Calculated properties

FeTa$_{2}$O$_{6}$(100) slab (#136), 4.8 Å thick by AM05 => work function Φ 4.6 eV